First-principles data

Crystal, Case, Method, Remark, Result
low-density non-crystalline InGaZnO4 (mass density 5.53 g/cm³), "O atom (bonded to 1 In and 2 Ga; 2.64 Å from the defect) at an O vacancy holding one H (charge +1; as H on metal; the missing O was bonded to 2 In and 1 Ga; nearest metals Ga at 2.0 Å, In at 2.1 Å, In at 2.7 Å, Ga at 3.0 Å and Zn at 3.3 Å)", DFT (r2SCAN), "not checked against measurements; a learned potential made the glass; without the cell's charged background, about 0.2 eV higher per unit of positive charge; with the core hole its sign may differ", initial-state O 1s binding-energy shift (relative to its element's mean in the defect-free film) 0.10 eV; initial-state O 1s binding-energy shift (relative to the same atom without the defect) 0.44 eV
RhCl(CO)2* → RhCl(CO)* + CO* on Rh(211), -, harmonic transition-state theory on rev-vdW-DF2, this method missed its lab check on barriers; it probably has a faster way to split, "log10 of the forward rate constant in s⁻¹ (200 °C) 12.2; log10 of the forward rate constant in s⁻¹ (300 °C) 12.3; log10 of the forward rate constant in s⁻¹ (400 °C) 12.3; log10 of the backward rate constant in s⁻¹ (300 °C, per site at unit coverages) 8.3; log10 of the reaction probability per collision from the gas (300 °C) 0.0"
an extra Ca atom in amorphous Si3N4, "charge +2, Fermi level at mid-gap, mean over cells' lowest sites", DD-PBE0 on r2SCAN geometries, not checked against measurements; a learned potential made the glass; the guest binds to a flaw of the glass in some cells, solution energy (against a free Ca atom) -3.39 eV
Cl occupying the oxygen site in a-Ga2O3, "at an O site originally bonded to Ga at 1.86 Å, Ga at 1.86 Å, Ga at 1.89 Å, Fermi level at the conduction band minimum, against ½Cl2 and ½O2", HSE06 (relaxed in HSE06), a learned potential made the glass; not checked against measurements; one site in one model; may include the glass's own relaxation; includes a lasting rearrangement of the glass, formation energy (charge +1) 3.69 eV; formation energy (charge -1) 3.73 eV
β-Si3N4(0001) surface terminated with 6.0 NH2 and 6.0 NH per nm², "band of the N-H stretch of weakly hydrogen-bonded NH bonded to two Si (one mode per cell) at the reacting site after the step N-MoF5* + NH3 → N-MoF4(NH2)* + HF (earlier: MoF6 binds at N-H and loses F as HF; one surface proton had also moved), 1.5 nm² cell", r2SCAN+rVV10, such values missed their lab check in r2SCAN+rVV10; the product may have lower forms; rough for a hydrogen-bonded group, anharmonic wavenumber (Morse estimate) 3289 cm-1
a-In-Ga-O (cation ratio In:Ga = 1:1), "O atom (bonded to 3 In and 1 Ga; 3.36 Å from the defect) at interstitial H (charge +1; as a hydroxyl; nearest metals In at 2.6 Å, In at 2.7 Å, In at 2.7 Å, In at 3.0 Å and Ga at 3.0 Å)", DFT (r2SCAN), "not checked against measurements; a learned potential made the glass; includes a lasting rearrangement of the glass; without the cell's charged background, about 0.2 eV higher per unit of positive charge; with the core hole its sign may differ", initial-state O 1s binding-energy shift (relative to its element's mean in the defect-free film) 0.67 eV; initial-state O 1s binding-energy shift (relative to the same atom without the defect) -0.12 eV
"e + PdS → Pd+ + S- + e (ion-pair production, gas phase)", -, CCSD(T)//ωB97X-D3(BJ), "not checked against measurements; includes a large, rough spin-orbit shift", thermochemical threshold energy at 0 K 8.87 eV
"tricarbonyl(1,3-cyclohexadiene)ruthenium adsorbed on amorphous SiO2 with 2.1 OSiMe3 and 2.1 OH per nm²", "coverage 0.69 per nm², intact", r2SCAN+rVV10, "one small patch, and a learned potential made the glass; the surface is metastable, as it has a lower form", deformation energy of the surface 0.05 eV; deformation energy of the adsorbate 0.02 eV; interaction energy of the deformed adsorbate and surface -0.85 eV; nonlocal dispersion term of the adsorption energy -0.56 eV
zinc-blende Si0.5Ge0.5, "defect pair of H in an interstitial position and a Si vacancy (H_i–V_Si), an ordered alloy, in its lowest form at each charge", DD-r2SCAN, not checked against measurements, transition level above valence band (+1/0) 0.10 eV; pressure coefficient of the transition level's height above the valence band (+1/0) -21 meV/GPa; pressure coefficient of the transition level's depth below the conduction band (+1/0) 4 meV/GPa
hydroxylated α-Al2O3(0001) termination with 15.3 μ-OH/nm², "surface O atom (bonded to 2 Al, and to Ga of the adsorbate; accepting an H bond from O; level with the adsorbate-free surface's top heavy atom) beside the adsorbed product of the step O-H* + GaEt3 → O-GaEt2* + C2H6, coverage 0.73 per nm²", PBEsol ΔSCF on r2SCAN+rVV10 geometries, "its lab check passed, but had no case like this; the product may have lower forms", "core-level O 1s binding energy (from the vacuum level of the adsorbate-free surface, calibrated to one measured line) 533.77 eV; core-level O 1s binding-energy shift (relative to the substrate's own line) -0.57 eV"
bare RuAl(110), "Al atom (bonded to 3 Cl, and to 2 Ru and Al of the surface) of intact adsorbed AlCl3, coverage 1.00 per nm²", r2SCAN ΔSCF on r2SCAN+rVV10 geometries, "its lab check passed, but had no case like this; at best metastable, as a reacted form is lower", core-level Al 2p3/2 binding-energy shift (relative to the substrate's own line) 2.31 eV; initial-state part of the Al 2p3/2 shift (relative to the substrate's own line) 1.88 eV; final-state (screening) part of the Al 2p3/2 shift (relative to the substrate's own line) 0.43 eV
clean TiN(100), "B atom (bonded to 3 F, and to N of the surface) of intact adsorbed BF3, coverage 0.86 per nm²", PBEsol ΔSCF on r2SCAN+rVV10 geometries, not checked against measurements, "core-level B 1s binding-energy shift (relative to B bonded to 3 F in gaseous BF3, after adding the adsorbate-free surface's work function) -5.65 eV"